compound & space group & theory & computed G0W0 band gap without excitonic effects [eV] \\
\hline
In2Ge2O7 & Fd-3m & G0W0@r2SCAN, before the exciton & 3.44 \\
cubic MgS4Zn3 & P-43m, #215 & G0W0@r2SCAN, before the exciton & 4.08 \\
monoclinic Mg5O6Zn & C2/m, #12 & G0W0@r2SCAN, before the exciton & 6.78 \\
orthorhombic B2C2Mg & Pnnm, #58 & G0W0@r2SCAN, before the exciton & 2.36 \\
trigonal BaO2Zn & P3_121, #152 & G0W0@r2SCAN, before the exciton & 4.39 \\
monoclinic GaN5O14 & C2, #5 & G0W0@r2SCAN, before the exciton & 6.25 \\
tetragonal Ge2O6Zr & P4_2/mnm, #136 & G0W0@r2SCAN, before the exciton & 5.02 \\
orthorhombic F5HfRb & Cmce, #64 & G0W0@r2SCAN, before the exciton & 11.46 \\